Simulation summary

formula; symmetry; functional; result
Hf2SiAs3; P-4m2; r²SCAN; "hafnium 5d occupation number per atom 3.1; band center ε_5d − EF of occupied Hf states -3.09 eV; silicon 3p occupation number per atom 2.7; arsenic 4s occupation number per atom 1.5; band center ε_4s − EF of occupied As states -11.17 eV; arsenic 4p occupation number per atom 3.5"
VRh5Al4; P4/mmm; r²SCAN; "vanadium 3d occupation number per atom 3.7; band center ε_3d − EF of occupied V states -2.08 eV; rhodium 4d occupation number per atom 8.5; band center ε_4d − EF of occupied Rh states -3.40 eV; aluminum 3p occupation number per atom 2.1; band center ε_3p − EF of occupied Al states -4.67 eV"
HoPd3S4; Pm-3n; r²SCAN; "holmium 5d occupation number per atom 1.8; palladium 4d occupation number per atom 9.0; band center ε_4d − EF of occupied Pd states -3.39 eV; sulfur 3p occupation number per atom 4.5; band center ε_3p − EF of occupied S states -4.54 eV"
Sc4Al3Si; Pmm2; r²SCAN; "scandium 3d occupation number per atom 1.8; band center ε_3d − EF of occupied Sc states -1.30 eV; aluminum 3p occupation number per atom 2.6; band center ε_3p − EF of occupied Al states -2.17 eV; silicon 3p occupation number per atom 3.3; band center ε_3p − EF of occupied Si states -2.72 eV"
CaCrFeC2; I-4m2; r²SCAN; "chromium 3d occupation number per atom 5.2; band center ε_3d − EF of occupied Cr states -2.93 eV; iron 3d occupation number per atom 6.8; band center ε_3d − EF of occupied Fe states -2.83 eV; carbon 2p occupation number per atom 3.5; band center ε_2p − EF of occupied C states -4.25 eV"
Sc2Ni4Zn3; Cmce; r²SCAN; "scandium 3d occupation number per atom 2.0; band center ε_3d − EF of occupied Sc states -2.23 eV; nickel 3d occupation number per atom 9.0; band center ε_3d − EF of occupied Ni states -1.95 eV; zinc 3d occupation number per atom 9.9; band center ε_3d − EF of occupied Zn states -7.41 eV"
Sr3Pd3Sn; Cmcm; r²SCAN; "palladium 4d occupation number per atom 9.6; band center ε_4d − EF of occupied Pd states -2.81 eV; tin 5s occupation number per atom 1.6; band center ε_5s − EF of occupied Sn states -7.36 eV; tin 5p occupation number per atom 3.4; band center ε_5p − EF of occupied Sn states -2.32 eV"
C10H18BF3NO3PS; P-1; r2SCAN+rVV10; "carbon 2p occupation number per atom 3.0; centroid of the occupied C 2p PDOS (E_VBM = 0) -4.64 eV; hydrogen 1s occupation number per atom 0.6; centroid of the occupied H 1s PDOS (E_VBM = 0) -4.96 eV; boron 2p occupation number per atom 2.0; centroid of the occupied B 2p PDOS (E_VBM = 0) -3.49 eV"
CsTlGeSe2S; P-1; r2SCAN+rVV10; "cesium 5p occupation number per atom 6.0; centroid of the occupied Cs 5p PDOS (E_VBM = 0) -7.85 eV; thallium 6s occupation number per atom 1.9; centroid of the occupied Tl 6s PDOS (E_VBM = 0) -4.03 eV; thallium 6p occupation number per atom 1.0; germanium 4s occupation number per atom 1.2"
Pd14AgSn; P4/mmm; r²SCAN; "palladium 4d occupation number per atom 9.3; band center ε_4d − EF of occupied Pd states -2.44 eV; silver 4d occupation number per atom 9.8; band center ε_4d − EF of occupied Ag states -4.22 eV; tin 5s occupation number per atom 1.3; band center ε_5s − EF of occupied Sn states -8.25 eV"
Ca2Ga2Sn2O9; Pbcn; r²SCAN; "gallium 4s occupation number per atom 0.5; centroid of the occupied Ga 4s PDOS (E_VBM = 0) -5.32 eV; gallium 4p occupation number per atom 0.8; centroid of the occupied Ga 4p PDOS (E_VBM = 0) -3.03 eV; tin 5s occupation number per atom 0.7; centroid of the occupied Sn 5s PDOS (E_VBM = 0) -6.03 eV"
Pb5Ga2Cl12; C2/m; r2SCAN+rVV10; "lead 6s occupation number per atom 2.0; centroid of the occupied Pb 6s PDOS (E_VBM = 0) -7.48 eV; lead 6p occupation number per atom 1.2; gallium 4s occupation number per atom 1.8; centroid of the occupied Ga 4s PDOS (E_VBM = 0) -2.94 eV; gallium 4p occupation number per atom 1.1"
K2Na2HgP2; R-3m; r2SCAN+rVV10; "potassium 3p occupation number per atom 6.0; centroid of the occupied K 3p PDOS (E_VBM = 0) -14.23 eV; mercury 5d occupation number per atom 9.9; centroid of the occupied Hg 5d PDOS (E_VBM = 0) -7.09 eV; phosphorus 3p occupation number per atom 4.6; centroid of the occupied P 3p PDOS (E_VBM = 0) -1.08 eV"
Rb3AuBi2; C2/c; r2SCAN+rVV10; "rubidium 4p occupation number per atom 6.0; centroid of the occupied Rb 4p PDOS (E_VBM = 0) -12.64 eV; gold 5d occupation number per atom 9.8; centroid of the occupied Au 5d PDOS (E_VBM = 0) -4.17 eV; bismuth 6s occupation number per atom 1.8; centroid of the occupied Bi 6s PDOS (E_VBM = 0) -10.44 eV"
K2Cu3ZrF12; C2; r2SCAN+U; "fluorine 2p occupation number per atom 5.7; centroid of the occupied F 2p PDOS (E_VBM = 0) -2.78 eV"
La2ZnAl7; P4mm; r²SCAN; "aluminum 3p occupation number per atom 2.2; band center ε_3p − EF of occupied Al states -3.43 eV"